Computed values

With TASK, we obtain for Fe3Pt2Ni (space group No. 12) a density of states within about 0.2 eV of the Fermi level of 0.601 states/eV per atom, a spin polarisation near the Fermi level of -50.50 % and a largest spin moment on one atom of 3.263 μB.